DFT results

r²SCAN+rVV10 predicts that C2H4 on Mo(110) bearing a (2×1) half layer of O at threefold sites (molecular adsorbate, areal density 0.89 nm⁻²) (remark: not checked against measurements; a bond of the surface opens) has an adsorption energy (negative if bound) of -1.38 eV.
r²SCAN+rVV10 gives thiophene adsorbed on dried amorphous SiO2, with strained, exposed Si and 1.4 free OH per nm² (molecular adsorbate, areal density 0.69 nm⁻²) (remark: this method missed its lab check; one small patch, and a learned potential made the glass; the surface is metastable, as it has a lower form) an adsorption energy (negative if bound) of -0.63 eV.